| crystal | space group | case | functional | remark | result |
|---|---|---|---|---|---|
| Zr2Co2Au | P4/mbm | (101) surface, 10.3 Å film | EV93 | - | work function 3.10 eV |
| Sr6S5Se | C2/m | - | PET-OMat-S (machine-learned potential) | - | formation energy -2.14 eV per atom |
| CaRhSb2 | R3m | - | PET-OMat-S (machine-learned potential) | without LO-TO splitting | highest zone-center phonon 188 cm⁻¹ |
| HfZr2NbN4 | R-3m | - | TM | - | density of states within about 0.2 eV of the Fermi level 0.358 states/eV per atom |
| LaNbMnGe2 | I-4m2 | (100) surface, 8.1 Å film | PBEsol+DMFT | - | largest lasting moment of a d shell in the paramagnet 3.375 μB; largest instantaneous moment of a d shell 3.554 μB |
| Hf4ZrBN4 | I4/m | - | PET-MAD-S 1.6 (machine-learned potential) | - | shear modulus (Hill average) 157.1 GPa; Young's modulus (Hill average) 377.8 GPa; elastic constant C11 459.4 GPa; elastic constant C12 97.78 GPa; elastic constant C13 70.84 GPa; elastic constant C33 507.1 GPa |
| ErTlSe2 | R-3m | - | r2SCAN | - | largest spin moment on one atom 2.945 μB |
| PtNi2Si4 | R-3m | (11-20) surface, 7.3 Å film | SCAN+rVV10 | doubtful: it includes the strain energy of another functional's geometry | surface energy 1.97 J/m² |